According to HSE06+SOC, valence-band holes in F2OSn2 [C2/m] has a maximum power factor per unit relaxation time (PF/τ) at 300 K of 15 ×10¹⁰ W/(m K² s), a maximum power factor per unit relaxation time (PF/τ) at 600 K of 30 ×10¹⁰ W/(m K² s) and a maximum power factor per unit relaxation time (PF/τ) at 900 K of 43 ×10¹⁰ W/(m K² s). According to HSE06+SOC, electron carriers in BCa2FN2 [Pnma] has a largest ratio of power factor to scattering time at 300 K with a thermopower of at least 100 μV/K in magnitude of 4.1 ×10¹⁰ W/(m K² s). At the HSE06+SOC level, electron carriers in ordered Mg2Sn0.5Ge0.5 [R-3m] shows a maximum power factor per unit relaxation time (PF/τ) at 300 K of 18 ×10¹⁰ W/(m K² s), a maximum power factor per unit relaxation time (PF/τ) at 600 K of 63 ×10¹⁰ W/(m K² s) and a maximum power factor per unit relaxation time (PF/τ) at 900 K of 120 ×10¹⁰ W/(m K² s). At the HSE06+SOC level, holes in tetragonal K2SnCl6 [P4/mnc] shows a maximum power factor per unit relaxation time (PF/τ) at 300 K of 15 ×10¹⁰ W/(m K² s), a maximum power factor per unit relaxation time (PF/τ) at 600 K of 24 ×10¹⁰ W/(m K² s) and a maximum power factor per unit relaxation time (PF/τ) at 900 K of 27 ×10¹⁰ W/(m K² s). At the HSE06+SOC level, valence-band holes in ordered Ga0.875Al0.125P [F-43m] shows a maximum power factor per unit relaxation time (PF/τ) at 300 K of 15 ×10¹⁰ W/(m K² s), a maximum power factor per unit relaxation time (PF/τ) at 600 K of 44 ×10¹⁰ W/(m K² s) and a maximum power factor per unit relaxation time (PF/τ) at 900 K of 77 ×10¹⁰ W/(m K² s). According to r2SCAN+SOC, electron carriers in xenotime HoO4P has a maximum power factor per unit relaxation time (PF/τ) at 300 K of 22 ×10¹⁰ W/(m K² s), a maximum power factor per unit relaxation time (PF/τ) at 600 K of 48 ×10¹⁰ W/(m K² s) and a maximum power factor per unit relaxation time (PF/τ) at 900 K of 67 ×10¹⁰ W/(m K² s). According to HSE06+SOC, electron carriers in BaPd2Se4 [P2_1/m] has a maximum power factor per unit relaxation time (PF/τ) at 300 K of 3.9 ×10¹⁰ W/(m K² s), a maximum power factor per unit relaxation time (PF/τ) at 600 K of 10 ×10¹⁰ W/(m K² s) and a maximum power factor per unit relaxation time (PF/τ) at 900 K of 17 ×10¹⁰ W/(m K² s). According to HSE06+SOC, electrons in InCl3 [C2/m] has a largest ratio of power factor to scattering time at 300 K with a thermopower of at least 100 μV/K in magnitude of 2.8 ×10¹⁰ W/(m K² s) and a largest ratio of power factor to scattering time at 600 K with a thermopower of at least 100 μV/K in magnitude of 7.8 ×10¹⁰ W/(m K² s). At the r2SCAN+SOC level, valence-band holes in ordered Ga0.75Al0.25N [Pm] shows a largest ratio of power factor to scattering time at 300 K with a thermopower of at least 100 μV/K in magnitude of 13 ×10¹⁰ W/(m K² s). At the HSE06+SOC level, electron carriers in Ag3Ga3Se8Si [P-4] shows a maximum power factor per unit relaxation time (PF/τ) at 300 K of 1.6 ×10¹⁰ W/(m K² s), a maximum power factor per unit relaxation time (PF/τ) at 600 K of 4.4 ×10¹⁰ W/(m K² s) and a maximum power factor per unit relaxation time (PF/τ) at 900 K of 7.7 ×10¹⁰ W/(m K² s). At the r2SCAN+SOC level, electron carriers in Bi2Mg2Sr [P-3m1] (remark: The undoped crystal's own electrons and holes change the coefficient by 10 μV/K or more up to 10¹⁸ per cm³ at 600 K and up to 10¹⁹ at 900 K, and the second set's often at heavier doping and lower temperature too. Those values hang on the gap, and on giving electrons and holes the same relaxation time. r2SCAN usually makes a gap too narrow. HSE06 gives these bands a gap of 0.50 eV) shows a maximum power factor per unit relaxation time (PF/τ) at 300 K of 18 ×10¹⁰ W/(m K² s), a maximum power factor per unit relaxation time (PF/τ) at 600 K of 49 ×10¹⁰ W/(m K² s) and a maximum power factor per unit relaxation time (PF/τ) at 900 K of 83 ×10¹⁰ W/(m K² s). According to r2SCAN+SOC, electrons in K2Ba3Cu2Sb2S10 [C2/m] has a maximum power factor per unit relaxation time (PF/τ) at 300 K of 11 ×10¹⁰ W/(m K² s), a maximum power factor per unit relaxation time (PF/τ) at 600 K of 18 ×10¹⁰ W/(m K² s) and a maximum power factor per unit relaxation time (PF/τ) at 900 K of 21 ×10¹⁰ W/(m K² s).